Simulation summary

Task: estimate the r2SCAN meta-GGA result for InFeF6 (No. 2) (uniaxial [11-20] strain of -1.5%).
Answer: volume 13 Å3/atom

Task: estimate the rMS-RPBEl result for V4SiS8 (F-43m).
Answer: total magnetic moment per atom 0.3 μ_B/atom

Q: What does HISS give for WTiSi3C5 (No. 156) (uniaxial [11-20] strain of -2.4%) (remark: doubtful: the cells may differ in a second way, such as a distortion that only some of them made, so their differences needn't come from the stated change)?
A: The density of states N(E) averaged over approximately EF ± 0.2 eV is 0.130 states/eV per atom, the total energy per atom referenced to zero strain is 3.135 meV/atom and the uniaxial stress σ (positive in tension) is -7.930 GPa.

Task: estimate the WC result for CdAgBi (P63mc).
Answer: density of states N(E) averaged over approximately EF ± 0.2 eV 0.402 states/eV per atom

Q: What does PET-OMat-S (machine-learned potential) give for Ta2Nb2W4B3C (No. 8)?
A: The K0 is 238 GPa.

Q: What does PET-OMat-S (machine-learned potential) give for Zr3ScAg4Ga4 (No. 12)?
A: The volume is 19 Å3/atom.

Task: estimate the HSE06+D3(BJ) result for ordered Hf0.25Zr0.75S0.75Se1.25 (No. 156).
Answer: elastic tensor component C13 12.21 GPa, elastic tensor component C33 58.41 GPa, elastic tensor component C44 17.64 GPa and Voigt-Reuss-Hill Poisson ratio ν_VRH 0.208

Task: estimate the r2SCAN meta-GGA result for NaLi2Tl2Br5 (No. 8).
Answer: me* 0.66 mₑ